Simulation summary

optB88-vdW//rev-vdW-DF2 run on the reaction AlH(N(CH3)2)* → Al(N(CH3)2)* + H* on Al-terminated NiAl(100) (remark: the same calculation in rev-vdW-DF2 missed its lab check) finished: activation energy from the adsorbed reactant = 0.33 eV
HSE06 on r²SCAN geometries run on amorphous InGaZnO4 of low density (5.53 g/cm³), O atom (bonded to 1 Ga and 2 Zn; 2.99 Å from the defect) at two interstitial H from a split H2 (charge 0; as one H on metal and a hydroxyl; the metals nearest to either H are Zn at 1.7 Å, Zn at 1.7 Å, Zn at 2.3 Å, Ga at 2.4 Å and Ga at 2.6 Å) (remark: such values missed their lab check; a learned potential made the glass) finished: ¹⁷O quadrupolar coupling constant C_Q = 4.95 MHz
rev-vdW-DF2 on r²SCAN+rVV10 geometries run on one Sr atom on free-standing monolayer 1H-MoS2 with O in place of one S of the upper face (remark: the same calculation in r2SCAN+rVV10 missed its lab check; may not be converged) finished: binding energy at the most stable site, relative to the free atom (positive = bound) = 2.07 eV, energy at the top of the pass-through barrier, relative to the atom far from the sheet = 5.65 eV, energy change from an adatom on the pristine sheet to the most stable site = -0.77 eV, ΔETS for passing through the sheet (ref. adatom on pristine sheet) = 6.95 eV
r²SCAN+rVV10 on rev-vdW-DF2 geometries run on adsorbate-free Cu(111) surface, ordered monolayer of the alcohol C10H5F17O (R-OH → RO* + ½ H2, R = 1H,1H,2H,2H-perfluorodecyl), 2.6 molecules per nm², 1 per cell (remark: not checked against measurements) finished: average reaction energy per adsorbate (uncoated surface and gas as reference, negative = favourable) = -1.10 eV, work function of the bare surface = 4.97 eV
HSE06 hybrid DFT run on an Al vacancy near the interface of Si3N4 on the polar faces of Al0.25Ga0.75N, 5.8 Å into the Al0.25Ga0.75N from interface 1, the metal face, (0001), of Al0.25Ga0.75N against Si3N4, at a site bonded to 4 N (remark: one site in one model; this method missed its lab check; includes rebonding) finished: vertical transition level relative to the valence band maximum of Al₀.₂₅Ga₀.₇₅N, q = 0 → -1 = 2.10 eV, relaxation energy after the vertical transition from charge 0 to -1 = 0.54 eV, vertical transition level relative to the valence band maximum of Al₀.₂₅Ga₀.₇₅N, q = -1 → 0 = 0.66 eV, relaxation energy after the vertical transition from charge -1 to 0 = 0.91 eV, ΔQ = (Σ mi ΔR_i²)^½ between charge states 0 and -1 = 3.7 amu^½ Å
r2SCAN meta-GGA run on an extra Ag atom in amorphous Al2O3, charge +2, mean over cells' lowest sites (remark: a learned potential made the glass) finished: atoms-in-molecules (AIM) charge on Ag = 0.93 e, net spin moment = 1 Bohr magnetons
HSE06 hybrid DFT run on interstitial O at the interface between SiO₂ and Si₀.₇₅Ge₀.₂₅(110) strained to the Si lattice, 3.3 Å into the amorphous SiO2 from interface 1, bonded to 2 Si at charge 0, bonded to 2 Si at charge -2, Fermi level at the VBM of Si0.75Ge0.25, against O2 molecules (remark: one site in one model; not checked against measurements) finished: formation energy (q = 0) = -2.22 eV
binary-encounter-Bethe (BEB) theory on Hartree-Fock orbitals with an ωB97M-V threshold run on gaseous SiH2Br, name: bromosilyl radical (remark: this method missed its lab check) finished: peak electron-impact total ionization cross section (TICS) = 8.21 Å²
RPBE on rescaled r²SCAN geometries run on TiAlN2 (I41/amd), Br trapped at a vacancy of Ti (remark: not checked against measurements; the small cell strains the interstitial, raising its energy; the lone vacancy reconstructs, with one Al atom moved from its own site to a site of Ti) finished: log₁₀ cv for 50% Br trapping at 100 °C (cv in vacancies per host atom) = -26.2, log₁₀ cv for 50% Br trapping at 400 °C (cv in vacancies per host atom) = -14.4, log₁₀ cv for 50% Br trapping at 800 °C (cv in vacancies per host atom) = -9.0
r²SCAN molecular dynamics run on clean TiN(100) surface, one impact of a neutral 50 eV Ar atom, incident at 55° from the normal, on a line that passes 1.89 Å from N at the top and 1.72 Å from Ti 0.2 Å below the top, slab at 0 K, depths below the host's highest atom, negative above it (remark: one trajectory, not a mean) finished: rise in potential energy 146.4 fs into the simulation = 11.40 eV, rise in potential energy 228.9 fs into the simulation = 11.34 eV
r2SCAN meta-GGA run on amorphous In-Zn oxide (In:Zn = 5:1), O atom (bonded to 2 In and 1 Zn; to 3 In and 1 Zn without the defect; 3.69 Å from the defect) at interstitial H (charge -1; as a hydroxyl; nearest metals Zn at 2.4 Å, Zn at 2.4 Å, Zn at 2.5 Å, In at 2.5 Å and In at 3.1 Å) (remark: not checked against measurements; a learned potential made the glass; metals trap two of the electrons, and in HSE06 such forms are almost never as stable as charge +1; includes a lasting rearrangement of the glass; without the cell's charged background, about 0.2 eV higher per unit of positive charge; with the core hole its sign may differ) finished: O 1s XPS binding energy shift (initial-state approximation) referenced to the mean of all O sites in the defect-free film = -0.86 eV, initial-state ΔBE(O 1s) vs. the same atom without the defect = -1.46 eV
RPBE//r²SCAN+rVV10 run on clean aluminum (111) surface, reaction B2H6 → H* + B2H5* (dissociative adsorption), 1.10 nm² cell (remark: r2SCAN+rVV10 missed its lab check on barriers) finished: Ea from the adsorbed state = 1.25 eV, transition-state energy relative to the separated reactants = 1.36 eV, energy barrier of the reverse step = 0.29 eV, Ea,overall (largest energy increase from any state to a later one) = 1.36 eV
HSE06 hybrid DFT run on 4H-silicon carbide, substitutional Ti impurity at the Si site neighboring a Si-on-C antisite defect (Ti_Si–Si_C), 4H polytype, charge +1, spin 1/2, on the quasi-cubic site of C and the quasi-cubic site of Si, about C3v symmetry, nucleus: C with 3 Si at 1.86 to 1.90 Å and 1 Ti at 1.97 Å, 3.02 Å from the atom with the most spin, mean of 3 alike finished: smallest-magnitude principal component of the carbon-13 HFC tensor = 1.46 MHz, middle principal component of the carbon-13 HFC tensor (ordered by magnitude) = 1.61 MHz, ¹³C hyperfine principal value Azz (largest in magnitude) = 15.1 MHz, core polarisation term of the ¹³C isotropic HFCC = -4.00 MHz
B2GP-PLYP-D3(BJ)//ωB97X-D3(BJ) run on the gas-phase ion-pair formation e⁻ + P(OH)(OiPr)2 → P(OiPr)2⁺ + OH⁻ + e⁻ (remark: not checked against measurements) finished: 0 K thermochemical limit for the reaction = 8.60 eV
r²SCAN+rVV10 run on lone W adatom on two epitaxial Ru monolayers strained to the in-plane lattice of the underlying Ir(111) (remark: the program warned about an electronic state; the added element's arrangement is assumed) finished: nearest-neighbour distance to Ru at the preferred adsorption site = 2.34 Å, had at the global-minimum site (zero at the clean surface's outermost atom) = 1.67 Å, Bader charge at the preferred adsorption site = 0.48 e, unsigned Hirshfeld spin moment of the adatom in its ground-state adsorption site = 0.00 Bohr magnetons, ΔE_hcp-fcc = -0.523 eV
RPBE on rescaled PBEsol geometries run on hexagonal cobalt(202̄1) (P6₃/mmc, No. 194), unreconstructed, terrace ending in a close pair of planes, vicinal to (10-11), second lowest-energy edge termination in PBEsol, whose least coordinated atom is Co with 6 neighbours (remark: not checked against measurements) finished: surface energy σ = 2.38 J/m²; vs experiment: Co (Fm-3m): mean surface energy 2.282 J/m² (high temperature, near melting point)
harmonic transition-state theory on r²SCAN+rVV10//rev-vdW-DF2 run on formation of Al(CH₃CH(CH₂)CH₃)2* and (Cp)* from Al(CH₃CH(CH₂)CH₃)2(Cp)* on RhAl(110) terminated by both Al and Rh atoms (remark: the same calculation in rev-vdW-DF2 missed its lab check on barriers; an adsorbate's ring lies on the surface, and has nearly left its metal; no saddle was found on the path) finished: log10 k_fwd (s⁻¹) at 200 °C = 12.9, log10 k_fwd (s⁻¹) at 300 °C = 13.0, log10 k_fwd (s⁻¹) at 400 °C = 13.0
rev-vdW-DF2 run on Ti(CH3)Cl3 adsorbed on Al-terminated γ-TiAl(110) precovered with 17.5 Al per nm², 1.37 nm² cell finished: Ti–C bond length in the adsorbate = 2.05 Å, C–H bond length in the adsorbate = 1.10 Å, longest intra-adsorbate Ti-Cl bond length = 2.22 Å
LAK on r²SCAN geometries run on a-In-Ga-O (cation ratio In:Ga = 3:1), O atom (bonded to 2 In and 1 Ga at 1.82 to 2.08 Å), defect-free, quenched sample 7 (remark: such values missed their lab check; a learned potential made the glass) finished: ¹⁷O quadrupolar coupling constant C_Q = 5.16 MHz
BEEF-vdW on rev-vdW-DF2 geometries run on clean RuO₂(110) surface, ordered monolayer of the thiol C18H38S (R-SH → RS* + H*, R = octadecyl, H* on a surface anion), 5.1 molecules per nm², 2 per cell (remark: not checked against measurements; r2SCAN+rVV10's magnetism here may be an artefact) finished: work function of the bare surface = 5.78 eV
r²SCAN + one-dimensional multiphonon theory with HSE06 coupling run on h-boron nitride, N-on-B antisite defect (N_B), net spin 0 μB at charge +2 and 1 μB at charge +1 (remark: one charge would lose its carrier to a band; the repulsion is overstated; such values missed their lab check badly, and real capture can be far faster) finished: σp (direct multiphonon, 300 K, q = +1) = 1.2e-23 cm²
r²SCAN+rVV10 run on sphalerite-type ZnO with Li and Sc occupying 8.33% and 8.33% of the cation sublattice, respectively, stress-free, one quasi-random Zn40Li4Sc4O48 cell finished: effective CN of O = 4.0, average first-shell bond length of O = 1.968 Å
DFT (PBEsol) run on anatase-phase TiO₂ in which sulfur replaces 1 of the oxygen atoms in 16 formula units, stress-free, space group P1, the ideal anatase cell's axes a ≤ b (remark: not checked against measurements; functionals give different space groups) finished: lattice parameter a = 3.775 Å, lattice parameter b = 3.807 Å, unit cell parameter c = 9.608 Å, volume per f.u. = 34.52 Å³, maximum deviation of the cell angles from 90° = 0.4 °
ωB97M-V//ωB97X-D3(BJ) run on gaseous Cr(C6H6)(CO)3, name: (benzene)tricarbonylchromium (remark: not checked against measurements; far from the other functionals; the double hybrid and the other functionals disagree) finished: first adiabatic ionization energy = 6.70 eV